Computed values

Within r2SCAN+rVV10, Fm-3m Au(111) on P3121 BaZnO2(0001) (remark: this method failed a lab check: work of separation) is found to have a work of separation of 1.21 J/m².
Within r2SCAN+rVV10 with HSE06 band edges, the tetragonal SnF4 (001)/tetragonal Si3Ge (110) [diamond structure (100)] interface is found to have a valence offset (film less substrate) of -4.99 eV and a conduction offset (film less substrate) of -0.277 eV.
Within r2SCAN+rVV10, tetragonal WO3 (001) covered by monoclinic La2Si2O7 (011) is found to have a work of separation of 0.455 J/m², a shortest distance across of 2.51 Å and an interface dipole of -2.38 eV.
Within r2SCAN+rVV10, hexagonal C (0001) covered by hexagonal Ti2AlC (0001) is found to have a work of separation of 2.36 J/m², a shortest distance across of 2.20 Å and a contact potential of 0.513 eV.
I4/mmm TiGa3(001) on Aem2 Bi2TeO5(100) was studied in r2SCAN+rVV10 (remark: this method failed a lab check: work of separation), where its work of separation equals 1.28 J/m².
Within DFT (r2SCAN), α2-trititanium aluminide is found to have a highest zone-centre line's slope with pressure of 4.43 cm⁻¹ per GPa, a highest zone-centre line's Grüneisen parameter of 1.68, a highest Raman-active line's slope with pressure of 4.43 cm⁻¹ per GPa, a least Grüneisen parameter of a zone-centre line above 50 cm⁻¹ of 0.60, a bulk modulus under hydrostatic pressure of 121 GPa and a highest vibration at Γ, without the longitudinal shift of 320 cm⁻¹.
Within r2SCAN+rVV10 with HSE06 band edges, F-43m CdTe(110) on P4/nmm BiOBr(001) is found to have a valence offset (film less substrate) of 2.28 eV and a conduction offset (film less substrate) of 0.779 eV.
Within r2SCAN+rVV10, CuAu(101) on PbO(001) (litharge structure) (remark: this method failed a lab check: a work of adhesion's change between two substrates) is found to have a work of separation of 0.670 J/m², a work of adhesion (at most twice the metal's surface energy) of 0.674 J/m² and a contact angle of 121 degrees.